DFT results

[TASK] BaHOCl(010) slab in Pnma, 7.1 Å slab (remark: doubtful: the result may have an error that comes from the set-up or the analysis): computed bandgap = 5.6 eV
[SevenNet-l3i5 (machine-learned potential)] CoCrP₂ in P2₁/m: K0 = 184 GPa
[r2SCAN+D3(BJ)-ATM] In₃GaSe₂S₂ in Cm, neutral indium vacancy (V(In)) (next to 1 Ga, 1 S and 2 Se), periodic cell with 24 atoms: net μ_spin per cell = 1 μ_B, largest local spin magnetic moment μ_spin = 0.169 μ_B
[AM05] Y₂OBr₂, neutral bromine vacancy (V(Br)) (4-fold site) in a sheet, periodic cell with 20 atoms (remark: doubtful): work function φ = 3.6 eV
[LDA] CsClF₆(112̄0) slab in R3̄, 7.9 Å slab: conduction band minimum below the vacuum level = 5.3 eV
[DD-r2SCANH] HgCoC4N4Se4 in P1, P substituting for N, 1 in 8: computed max. energy gap near EF = 2.806 eV, computed HOMO-LUMO energy gap ΔEHL = 2.806 eV, net μ_spin per cell = 6 μ_B, largest local spin magnetic moment μ_spin = 2.584 μ_B
[HSE06] Ca2Pd2Cu in C2/m, Ni substituting for Pd, 1 in 12: substitution energy E_sub = 1.5 eV
[HSE06] Cd₃Hg₂SeTe₄(112̄0) slab in R3m, 4.5 Å slab: specific surface energy = 0.1 J/m2
[r2SCAN] La₂SnGe₂ in P4/mbm, neutral tin vacancy (V(Sn)), periodic cell with 30 atoms: average outward displacement of the defect's nearest neighbors = -0.026 angstrom, max. displacement of host atoms = 0.083 angstrom
[r2SCAN+SOC] Mg₂C₃ in Pnnm: computed max. energy gap near EF = 1.987 eV, computed HOMO-LUMO energy gap ΔEHL = 1.987 eV
[HSE06+D3(BJ)] Ga8Te3SeS4 in P1, neutral Te interstitial, 32-atom cell, from the pure elements (remark: doubtful: it includes the strain energy of another functional's geometry): defect formation energy = 1.7 eV
[HSE06] MgAu7Al2 in I4/mmm, (110) surface, 8.5 Å film (remark: doubtful: it includes the strain energy of another functional's geometry): specific surface energy = 0.9 J/m2